Calculated properties

At the PET-OMAD-S (machine-learned potential) level, trigonal Mg3Cd3S4Se2 (space group P3m1) shows an isotropic shear modulus μ (Hill approximation) of 15.05 GPa, a Hill Young's modulus EH of 41.30 GPa, an elastic tensor component C11 of 75.54 GPa, an elastic tensor component C12 of 47.14 GPa, an elastic tensor component C13 of 39.19 GPa and an elastic tensor component C33 of 82.42 GPa.